| Compound | Symmetry | System | Method | Remark | Result |
|---|---|---|---|---|---|
| PdPtSn2S8 | P-1 | - | DFT-LDA | - | bulk modulus 62 GPa |
| Ti3CoAl8 | #10 | neutral vacancy on the Al sublattice (site 4 of 5), supercell size: 24 atoms | EV93 | - | density of states within about 0.4 eV of the Fermi level 0.597 states/eV per atom |
| Ba2UCu2S5 | #12 | neutral vacancy on the Cu sublattice, supercell size: 30 atoms | PBEsol+U | doubtful: the moment doesn't fit the electron count, so bands are partly filled on this k-mesh | net spin moment of the cell 5.129 μB; largest spin moment on one atom 1.777 μB |
| HgZn3Te4 | Cm | (010) surface, 4.4 Å film | BEEF-vdW | - | electron affinity 3.60 eV |
| ZrTe2 | #166 | free-standing 2D crystal, 1L | DFT-LDA | - | density of states within about 0.2 eV of the Fermi level 0.319 states/eV per atom |
| Au3Sn2Bi | #11 | - | TM | - | density of states within about 0.4 eV of the Fermi level 0.435 states/eV per atom |
| corundum-type In2O3 | - | Sc substituting for In, 1 of 16 replaced | PET-OMat-S (machine-learned potential) | - | substitution energy -4.72 eV |
| GaAl2Sb3 | P2 | - | HSEsol | - | theoretical widest gap near the Fermi level 1.197 eV; theoretical gap between filled and empty levels 1.197 eV |
| HfNb5C4 | #12 | - | SevenNet-0 (machine-learned potential) | - | lowest optical phonon at the zone centre (negative if imaginary) 108.0 cm⁻¹ |
| Pb2Cd6S3Se5 | #8 | - | N12-SX | - | theoretical widest gap near the Fermi level 0.916 eV; theoretical gap between filled and empty levels 0.916 eV |
| (10-10) Mn3Ga surface | #194 | 13.2-Å-thick slab | HSE06 hybrid DFT | not the ground state; doubtful: it includes the strain energy of another functional's geometry | surface energy 0.62 J/m2 |
| V3P | #223 | - | PBEsol+DMFT | - | largest lasting moment of a d shell in the paramagnet 0.136 μB; largest instantaneous moment of a d shell 1.834 μB |